Computed values

Zr3Ni4BiAsSb2 (space group I222) / HSE06 / formation energy -0.7 eV/atom
LaCuGa (space group P-62m) / PBEsol / formation energy -0.4 eV/atom
Sc2RuNi (space group Fm-3m) / r2SCAN+rVV10 / formation energy -0.6 eV/atom
Ba2Au5Sb2As (space group P-4m2) / MS0 (remark: doubtful: it includes the strain energy of another functional's geometry) / formation energy -0.6 eV/atom
ScAg2Zn (space group P4mm) / PBEsol / formation energy -0.2 eV/atom
In5GaAl2N2P6 (space group Cm) / r2SCAN / formation energy -0.3 eV/atom
Pt2In3 (space group P-3m1) / LDA (remark: doubtful: it includes the strain energy of another functional's geometry) / formation energy -0.5 eV/atom
Pd3Si4 (space group C2/m) / LDA (remark: doubtful: it includes the strain energy of another functional's geometry) / formation energy -0.4 eV/atom
Sr4Po3S (space group Pm-3m) / PBEsol / formation energy -1.6 eV/atom
Ca4MoW2SeO16 (space group P2) / r2SCAN / formation energy -2.6 eV/atom
WMo4S5Se5 (space group Cm) / SevenNet-0+D3(BJ) (machine-learned potential) / formation energy -0.9 eV/atom
Cd2Zn2S3Se (space group Fmm2) / PET-OMat-S (machine-learned potential) / formation energy -0.7 eV/atom
NiS6F2 (space group C2/m), nanosheet, thickness 1 layer / r2SCAN+rVV10 (remark: not the ground state; doubtful: it includes the strain energy of another functional's geometry) / formation energy -0.5 eV/atom
BaSr2CaO4 (space group P4/mmm) / PBEsol / formation energy -2.7 eV/atom
Sn7Si5 (space group Cm) / HSE06 / formation energy 0.2 eV/atom
TiPt8 (space group I4/mmm) / HSE06 / formation energy -0.5 eV/atom